{"compound": "zinc silicon nitride", "space_group": "P3m1", "method": "GGA-PBE", "elastic constant C13 [GPa]": 76.56, "elastic constant C33 [GPa]": 366.5, "elastic constant C44 [GPa]": 71.73}
{"compound": "NbRh intermetallic", "space_group": "P4/mmm", "method": "r²SCAN", "elastic constant C13 [GPa]": 179.1, "elastic constant C33 [GPa]": 398.1, "elastic constant C44 [GPa]": 111.4, "Poisson's ratio (Hill)": 0.346, "polycrystalline P-wave velocity [km/s]": 5.790, "polycrystalline shear wave velocity [km/s]": 2.812}